When the gas-phase reaction La(C5Me5)3 → La(C5Me5)2 + C5Me5 is calculated with PBE0-D3(BJ), the shortest La-C distance to the leaving ligand in the reactant is 2.873 Å, the longest La-C distance to the leaving ligand in the reactant is 2.935 Å, the total Wiberg-Mayer bond order to the leaving ligand is 0.99, the Bader charge on the leaving ligand in the reactant is -0.62 e and the electronic dissociation energy to unrelaxed fragments is 404 kJ/mol.